DFT results

GaP [P3m1, No. 156], C replacing P, 1 out of 18 by DFT (PBE) -> lattice constant a 3.845 Å, lattice constant c 6.335 Å, mean distance from the doped site to its 4 nearest neighbours 2.044 Å, change in volume per atom -2.770 %
Ga2In5Sb7 [R3m, No. 160] by DFT (PBEsol) -> lattice constant a 4.534 Å, lattice constant c 77.69 Å
NbSe2TaTe2 [P-6m2, No. 187], Al replacing Nb, 1 out of 4 by PBE+D3(BJ) -> lattice constant a 3.537 Å, lattice constant c 13.00 Å, mean distance from the doped site to its 6 nearest neighbours 2.629 Å, change in volume per atom 0.722 %
C4Nb3Zr [R-3m, No. 166], P replacing C (next to 3 Nb and 3 Zr), P doping level: 6.25% by r2SCAN meta-GGA -> lattice constant a 3.235 Å, lattice constant c 31.71 Å, mean distance from the doped site to its 6 nearest neighbours 2.452 Å, change in volume per atom 2.751 %